Simulation summary

At the r²SCAN molecular dynamics level, one impact of a neutral 6.8 eV Xe atom on bare Pt(111) surface (30° off-normal incidence, aimed along a line 1.38 Å from one top-layer Pt atom and 1.86 Å from another, substrate temperature 0 K, depths relative to the highest substrate atom, negative above it) (remark: one trajectory, not a mean) shows a ΔPE at 1.3 fs of -0.06 eV, a ΔPE at 24 fs of -0.11 eV, a ΔPE at 44.4 fs of -0.09 eV, a ΔPE at 65 fs of 0.31 eV, a ΔPE at 87.6 fs of 2.76 eV and a ΔPE at 93.2 fs of 3.15 eV.